Al8SbAs7 (F-43m), interstitial Pd, an ordered alloy by r2SCAN → Q_Bader(Pd), q = +1 -0.80 e, Q_Bader(Pd), q = 0 -0.63 e
Ta3N5 (Cmcm, #63), Pd at an interstitial site (Pd(i)) by r2SCAN → Q_Bader(Pd), q = +2 0.54 e, Q_Bader(Pd), q = 0 0.01 e